Computed values

At the r2SCAN+D3(BJ) level, AsP$_3$ in R3m (-2.25% isotropic strain within the (0001) plane) shows a strong-absorption edge at α = 10 × 10⁴ cm⁻¹ of 2.402 eV, a reflectivity R(λ = 589 nm) of 32.49 %, a refractive index at 589 nm of 3.612, an absorption index k at 589 nm of 0.361, a refractive index at 193 nm of 1.868 and an absorption index k at 193 nm of 2.187.
According to SevenNet-l3i5 (machine-learned potential), CdBe2ZnS4 in P3m1 has a stiffness matrix element C44 of 24.77 GPa, a polycrystalline Poisson's ratio ν (Hill average) of 0.323, a polycrystalline longitudinal sound velocity of 5.607 km/s, a transverse wave speed c$_T$ in a polycrystalline solid of 2.865 km/s and a θ$_D$ from the mean sound velocity of 361.9 K.
At the HSE06 level, NaAs$_3$O$_4$Br$_2$ in Amm2 shows a calculated minimum direct band gap of 2.552 eV and a direction-averaged hole mass m$_h$ (harmonic mean) of 0.923 mₑ.
According to HSE06+BSE, C$_{14}$H$_{12}$Cl$_6$Si$_2$ in P$\bar{1}$ (external pressure of 1.5 GPa) has an E$_b$^exc of the direct-exciton ground state of 1.579 eV and a n(589 nm) with excitonic effects of 1.915.
According to r2SCAN, C2H7N3O2 in P-1 (remark: doubtful: it includes the strain energy of another functional's geometry) has a ΔH$_f$ of -0.2 eV atom⁻¹.
At the LDA level, CdGeSe in P3m1 (remark: without LO-TO splitting) shows an ω$_{max}$(Γ) of 177 cm-1.
According to r2SCAN, Li14MnCuO9 in P3 (+1% biaxial strain in the (0001) plane) has an ε$_{zz}$ (z normal to the (0001) plane) of -0.749 %.
At the HSE06 level, Sc2NbMo3 in R-3m shows a bulk modulus K of 160 GPa.
According to PBEsol, TiLiAu in I4mm (remark: not the ground state) has an average DOS within approximately ±0.2 eV of the Fermi level of 0.724 states/eV per atom, a mean Fermi speed of 2.334 10⁵ m/s, a spin polarisation near the Fermi level of 20.43 % and a max. atomic spin moment m$_s$ of 0.434 Bohr magnetons.
At the PBEsol level, Ti$_2$Cu$_7$ in Fmmm (at the lattice parameters of Ti$_2$Co$_7$) shows a bulk modulus K of 239 GPa.
According to rVV10, C$_{10}$H$_4$N$_2$S$_2$ in P$\bar{1}$ has a calculated VBM–CBM gap of 1.6 eV.
According to r2SCAN+rVV10, PbGe$_3$SSe$_3$ in Cm (uniaxial [010] strain of -0.75%) has an atomic volume of 24 Å3/atom.